crystal  space group  case  method  remark  result
FeZn2  Cmcm  (010) surface, 13.9 Å film  HSE06 hybrid DFT  -  DOS near E_F (about ±0.2 eV) 0.239 states/eV per atom; spin polarization ratio near the Fermi energy 15.09 %; maximum atom-resolved spin moment 2.962 μ_B
CoFe₂  I4/mmm, No. 139  (110) surface plane, 4.0 Å slab  DFT (PBEsol)  -  DOS near E_F (about ±0.2 eV) 0.972 states/eV per atom; spin polarization ratio near the Fermi energy -58.11 %; maximum atom-resolved spin moment 2.704 μ_B
D019 AlNi₃  -  (0001) surface plane, 8.1 Å slab  mTASK  -  DOS near E_F (about ±0.2 eV) 0.738 states/eV per atom; spin polarization ratio near the Fermi energy -60.58 %; maximum atom-resolved spin moment 0.566 μ_B
ScPtSn  -  (110) film, about 9 Å thick  DFT (PBEsol)  -  DOS near E_F (about ±0.2 eV) 0.756 states/eV per atom
Ce2AuP2O  C2/m  (110) surface, 3.9 Å film  optPBE-vdW  -  DOS near E_F (about ±0.2 eV) 2.010 states/eV per atom; spin polarization ratio near the Fermi energy 90.17 %; maximum atom-resolved spin moment 0.614 μ_B
Cu₃Ge  Pm3̄m, No. 221  -  DFT-LDA  -  DOS near E_F (about ±0.2 eV) 0.316 states/eV per atom; average Fermi velocity 9.876 10⁵ m/s
Sn₂Au₃Pd₄  C2/m, No. 12  -  r²SCAN+SOC  -  DOS near E_F (about ±0.2 eV) 0.300 states/eV per atom
ZrFe₆Ge₄  R3̄m, No. 166  (0001) surface plane, 6.6 Å slab  DFT (PBEsol)  not the ground state; doubtful  DOS near E_F (about ±0.2 eV) 0.964 states/eV per atom; spin polarization ratio near the Fermi energy -23.95 %
MoSrF₆  I4/m, No. 87  -  BEEF-vdW  doubtful: the average over energy may be far from the value at the Fermi level itself, and can even change the other way  DOS near E_F (about ±0.2 eV) 0.970 states/eV per atom
Pd4Ag5  I4/mmm  (001) surface, 7.9 Å film  DFT (PBEsol)  doubtful  DOS near E_F (about ±0.2 eV) 0.635 states/eV per atom
Co₅Fe  Cmmm, No. 65  (010) surface plane, 15.8 Å slab  DFT (PBEsol)  -  DOS near E_F (about ±0.2 eV) 1.137 states/eV per atom; maximum atom-resolved spin moment 2.581 μ_B
D024 Pt₃Ti  P6₃/mmc, No. 194  (0001) surface plane, 15.7 Å slab  optB86b-vdW  -  DOS near E_F (about ±0.2 eV) 0.508 states/eV per atom